Formula & Symmetry & Case & Theory & Remark & Three-axis-averaged transverse orbital Δρ/ρ(0) at Bℓ = 100 T nm (ℓ the mean free path) [%] & Three-axis-averaged transverse orbital Δρ/ρ(0) at Bℓ = 1000 T nm (ℓ the mean free path) [%] & Orbital Δρ/ρ (B ∥ I, three-axis average, Bℓ = 100 T nm) [%] & Orbital Δρ/ρ (B ∥ I, three-axis average, Bℓ = 1000 T nm) [%] \\
\hline
CaIn & Pm-3m, #221 & after r2SCAN structural relaxation & HSE06 + Boltzmann transport with a constant mean free path & not checked against measurements; the lattice has imaginary phonons at 295 K in one or more functionals & 1.3 & 27 & 0.11 & 1.9 \\
γ2-CoZn$_{13}$ & - & r2SCAN-optimized geometry, lattice parameters a > b > c & HSE06 + Boltzmann transport with a constant mean free path & not checked against measurements & 2.6 & 50 & 1.2 & 21 \\
Pd$_5$As & C2/m, #12 & structure optimized with r2SCAN, axes chosen so that c > b > a & HSE06 + Boltzmann transport with a constant mean free path & not checked against measurements & 1.9 & 48 & 1.1 & 28 \\
Pd$_5$Cu$_5$B$_2$ & F-43m, #216 & after r2SCAN structural relaxation & LAK + Boltzmann transport with a constant mean free path & not checked against measurements & 4.9 & 78 & 1.1 & 12 \\
La$_3$AlC & Pm-3m, #221 & after r2SCAN structural relaxation & LAK + Boltzmann transport with a constant mean free path & not checked against measurements & 6.8 & 120 & 3.8 & 28 \\
Pd$_3$Bi$_2$S$_2$ & I2$_1$3, #199 & after r2SCAN structural relaxation & PBEsol + Boltzmann transport with a constant mean free path & not checked against measurements & 0.94 & 41 & 0.54 & 19 \\
Y$_2$Zn$_{17}$ & R-3m, #166 & after r2SCAN structural relaxation & PBEsol + Boltzmann transport with a constant mean free path & not checked against measurements & 4.5 & 98 & 2.5 & 30 \\
Ba$_5$Al$_5$Sn & P-6m2, #187 & after r2SCAN structural relaxation & HSE06 + Boltzmann transport with a constant mean free path & not checked against measurements & 0.99 & 28 & 0.17 & 2.7 \\
Li$_2$CuP & P6$_3$/mmc, #194 & after r2SCAN structural relaxation & r²SCAN + Boltzmann transport with a constant mean free path & not checked against measurements & 2.0 & 53 & 0.11 & 2.0 \\
Hf2Ni & I4/mcm & r2SCAN structure & PBEsol + Boltzmann transport with a constant mean free path & not checked against measurements & 4.5 & 120 & 2.4 & 42 \\
ScRe$_2$O$_6$ & P2$_1$/c, #14 & relaxed using the r2SCAN functional, b the shortest axis and a the longest & r²SCAN + SOC + Boltzmann transport with a constant mean free path & not checked against measurements & 1.2 & 50 & 0.57 & 17 \\
Ca$_2$MgPd$_2$ & Immm, #71 & structure optimized with r2SCAN, axes chosen so that c > b > a & r²SCAN + Boltzmann transport with a constant mean free path & not checked against measurements & 1.4 & 33 & 0.76 & 15 \\
Ta3S2 & Aem2 & r2SCAN structure, axes c < a < b & r²SCAN + Boltzmann transport with a constant mean free path & not checked against measurements; its Fermi surface is small, so slight doping could change this greatly & 5.5 & 160 & 3.0 & 38 \\
NaAuIn$_2$ & Cmcm, #63 & relaxed using the r2SCAN functional, a the shortest axis and b the longest & r²SCAN + Boltzmann transport with a constant mean free path & not checked against measurements & 2.8 & 57 & 1.4 & 28 \\
L12 Cu$_3$Au & - & after r2SCAN structural relaxation & HSE06 + Boltzmann transport with a constant mean free path & not checked against measurements & 2.2 & 44 & 0.47 & 9.4 \\
BaCu$_2$As$_2$ & I4/mmm, #139 & after r2SCAN structural relaxation & PBEsol + Boltzmann transport with a constant mean free path & not checked against measurements & 1.6 & 42 & 0.70 & 13 \\